At the HSE06 level, lanthanum beryllium oxide (La2Be2O5) (C2/c, No. 15) shows a calculated bandgap of 5.69 eV. At the HSE06 level, yttrium zinc selenide (Y2ZnSe4) (R-3m, No. 166) shows a calculated bandgap of 2.03 eV. At the HSE06 level, GeO6Sr3 (Pbcn, No. 60) shows a calculated bandgap of 5.29 eV. According to DD-r2SCANH with spin-orbit coupling, Na2HfMoO6 (P21/c) has a calculated bandgap of 3.57 eV. According to HSE06, ilmenite-type GeO3Zn (R-3, No. 148) has a calculated bandgap of 4.44 eV. At the r2SCAN level, titanium tantalum carbide (Ti2TaC3) (P-3m1, No. 164) shows a calculated bandgap of 0.00 eV. According to HSE06, YAsO4 (P21/c) has a calculated bandgap of 6.12 eV. At the r2SCAN+rVV10 level, TlCu3S2 (P-3m1) shows a calculated bandgap of 0.74 eV. According to PBEsol, manganese aluminum silicide (MnAlSi) (P4/nmm, No. 129) has a calculated bandgap of 0.46 eV. According to HSE06, hafnium zinc gallium arsenide (HfZnGa11As13) (P1, No. 1) has a calculated bandgap of 1.75 eV. According to r2SCAN, scandium mercury boride (Sc5Hg2B8) (R-3m, No. 166) has a calculated bandgap of 0.00 eV. At the HSE06 level, Sc2Se3 (R-3m) shows a calculated bandgap of 2.02 eV. As measured, Sc2Se3 (Fddd) has a band gap of 2.13 eV. At the r2SCAN level, Rh4InSn3 intermetallic (R3, No. 146) shows a calculated bandgap of 0.00 eV. At the HSE06 with spin-orbit coupling level, ordered In0.5Ga0.5As (Pca2_1, No. 29) shows a calculated bandgap of 0.77 eV. As measured, In0.5Ga0.5As (alloy, F-43m) has a band gap of 0.81 eV. At the r2SCAN level, HoReB4 (Pbam) (remark: 4f levels left out) shows a calculated bandgap of 0.00 eV. At the HSE06 level, CaH6N2O6P2 (P2_1/c, No. 14) shows a calculated bandgap of 7.45 eV. According to r2SCAN, erbium palladium oxide (Er2Pd2O7) (Fd-3m, No. 227) (remark: 4f levels left out) has a calculated bandgap of 1.39 eV. At the r2SCAN+rVV10 level, Cl2NSc2 (R-3m, No. 166) shows a calculated bandgap of 0.00 eV. According to r2SCAN, cobalt manganese nitride (Co2MnN3) (Cc, No. 9) has a calculated bandgap of 0.00 eV. According to r2SCAN, copper vanadium molybdenum sulfide (CuVMoS4) (P2_1/c, No. 14) has a calculated bandgap of 0.41 eV. According to r2SCAN, RbSc4S6 (C2/m) has a calculated bandgap of 0.00 eV. At the PBE0 level, LiBa7Ca8(O2)16 (P1) shows a calculated bandgap of 2.68 eV. According to r2SCAN+U, copper chromium oxide (CuCrO2) (R-3m, No. 166) has a calculated bandgap of 2.38 eV. Measurements on it find a band gap of 3.2 eV. According to r2SCAN, Cu2Al intermetallic (P6_122, No. 178) has a calculated bandgap of 0.00 eV.